Computed values

Formula	Symmetry	Theory	Plasma frequency [eV]	Rms Fermi velocity [×10⁵ m/s]	Resistivity times mean free path [×10⁻¹⁶ Ω m²]	Lowest plasma frequency [eV]	Highest plasma frequency [eV]	Resistivity times mean free path along best axis [×10⁻¹⁶ Ω m²]
Sr3Ag4In7	C2/m	DFT (r2SCAN)	3.80	5.62	21.2	3.13	4.54	15.0
Sc3Ir2In4	P-6	DFT (r2SCAN)	2.87	4.12	26.9	1.74	4.32	12.4